Q: What does DFT-PBEsol give for the neutral point defect Cu$_{\mathrm{Ti}}$ in TiRhCu (space group I4mm) (27-atom simulation cell, with respect to the elemental phases)?
A: The defect formation energy is 1.50 eV.